Simulation summary

1. amorphous Si3N4 with 4.3 NH2 and 4.3 NH per nm², tetraisopropoxohafnium adsorbed on a full inhibitor layer of acetylacetone (enol) (bound by Hacac + NH2* → C5H7O2* + NH3; 3.4 per nm²), less one molecule per cell,, 1.16 nm² cell: rev-vdW-DF2//r2SCAN+rVV10 (remark: not checked against measurements; crowded by its periodic images; one patch of a glass that a learned potential made; the slab has a lower form) adsorption energy for molecular (undissociated) adsorption, negative if favorable -1.13 eV